formula	symmetry	case	theory	remark	formation energy per atom [eV atom⁻¹]
Y4Ir2Pd	No. 166	-	PBEsol	-	-0.78
InLuO3	No. 63	-	optB88-vdW	doubtful: it includes the strain energy of another functional's geometry	-2.84
Ru2Ni3Al5	Cmmm	-	r2SCAN+rVV10	doubtful: it includes the strain energy of another functional's geometry	-0.71
Pb2CdHgSn4Se8	No. 10	-	PET-OMAD-S (machine-learned potential)	-	-0.42
Cu2C3S3	P-1	-	LDA	doubtful: it includes the strain energy of another functional's geometry	0.01
YInSe3	No. 161	-	PBEsol	-	-1.14
arsenopyrite-type rhodium diantimonide	-	-	PET-OMat-S+D3(BJ) (machine-learned potential)	-	-0.47
PtCo5Al6	No. 65	-	PET-OMat-S (machine-learned potential)	-	-0.65
VSnS2Se2	No. 6	freestanding sheet, 1 monolayer	MACE-MPA-0 (machine-learned potential)	doubtful: it includes the strain energy of another functional's geometry	-0.49
CdMg3S3Se	No. 38	-	WC	doubtful: it includes the strain energy of another functional's geometry	-1.19
Cs2KNa3I6	No. 8	-	r²SCAN	-	-1.71
V2NbGa2	No. 127	-	PBEsol	-	-0.22
PrCu2Si2	I4/mmm	-	PBEsol	-	-0.61
Ni3PtO8	P-3m1	-	r²SCAN	doubtful: it includes the strain energy of another functional's geometry	-0.79
Pt2PdCu3	P4/mmm	-	LDA	doubtful: it includes the strain energy of another functional's geometry	-0.06
SrMg2Ag2Sn2	No. 166	-	r²SCAN	-	-0.39